Computed values

| Formula | Space group | System | Method | Result |
|---|---|---|---|---|
| C6H20Br2N2O2 | P-1 | - | r²SCAN+rVV10 | pressure coefficient of the band gap dE_g/dP 185 meV/GPa; computed ∂E_g/∂(ln V) -2.99 eV; computed direct band gap deformation potential ∂E_g,dir/∂ln V -2.93 eV; bulk modulus 16.2 GPa |
| tetragonal MgNb₂Pt₉ | P4/mmm | - | DFT-r2SCAN | E_f -0.71 eV atom⁻¹ |
| tetragonal CsTl₂Cu₂F₇ | I4/mmm | - | r²SCAN+U | volume 16.2 A^3/atom |
| tetragonal Y₂Sb | I4/mmm | - | r²SCAN+rVV10 | computed E_g^SOC 0.00 eV |
| C8H8O14P2Sn4 | P21/c | - | r²SCAN+rVV10 | H–C nearest-neighbor distance 1.09 Å; C–O nearest-neighbor distance 1.25 Å; P–O nearest-neighbor distance 1.53 Å; Sn–O nearest-neighbor distance 2.09 Å |
| Sc5Ru4Pd | P4/mmm | 99Ru Mössbauer spectrum | DFT-r2SCAN | mean isomer shift δ with respect to metallic ruthenium -0.12 mm/s |
| tetragonal Mn₂Pd₃ | I4/mmm | - | DFT-r2SCAN | compression modulus 147 GPa |
| monoclinic Sc₆BiP₂S₃ | C2/m | - | DFT-r2SCAN | N(E_F) 0.38 per eV per atom |
| orthorhombic BaAgScTe₂Se | Cmcm | - | DFT-HSE06 | computed minimum direct band gap 1.60 eV; computed E_g^SOC 1.04 eV; computed smallest direct gap including spin–orbit coupling (SOC) 1.41 eV |
| tetragonal Zr₅Zn₄Al | P4/mmm | - | DFT-r2SCAN | electric field gradient V_zz at Al -1.67 ×10²¹ V/m²; (V_xx − V_yy)/V_zz at the Al site 0.00; size of the Al NMR quadrupolar coupling C_Q 5.92 MHz; highest nuclear quadrupole resonance frequency of aluminum 1.78 MHz |
| Sr2Zn2As3 | C2/m | - | DFT-r2SCAN | elastic tensor component C46 -3.1 GPa |
| tetragonal Y₃Ir₂Pd | P4/mmm | - | DFT-r2SCAN | number of 4d electrons per yttrium atom in filled states 2.1; Y 4d-band center vs. E_F (occupied states) -2.87 eV; number of 5d electrons per iridium atom in filled states 8.1; Ir 5d-band center vs. E_F (occupied states) -2.69 eV; number of 4d electrons per palladium atom in filled states 9.3; Pd 4d-band center vs. E_F (occupied states) -3.39 eV |